First-principles data

r²SCAN+rVV10 predicts that monoclinic SnThTl2S4 [P2/m] has a volume per atom of 27.6 Å^3/atom.

DFT-r2SCAN gives tetragonal PdIr2YB [P4/mmm] a volume per atom of 15.1 Å^3/atom.

r²SCAN+rVV10 predicts that monoclinic Ce2SrK3S6 [C2/m] has a volume per atom of 27.7 Å^3/atom.

DFT-r2SCAN predicts that hexagonal SnTiHf [P63/mmc] has a volume per atom of 19.6 Å^3/atom.